HSE06 on r²SCAN geometries predicts that a Zn atom (neighbours O at 1.88, 1.88 and 2.00 Å; nearest metal Ga at 3.11 Å; 2.64 Å from the defect) at interstitial H (charge +1; as a hydroxyl; nearest metals Zn at 2.6 Å, In at 2.6 Å, In at 2.7 Å, Ga at 3.4 Å and Ga at 3.4 Å) in amorphous InGaZnO4 cooled from the melt at 270 K/ps (remark: such values missed their lab check; a learned potential made the glass) has a ⁶⁷Zn quadrupolar coupling constant C_Q of 45.0 MHz and an asymmetry parameter of the nuclear quadrupole interaction of 0.75.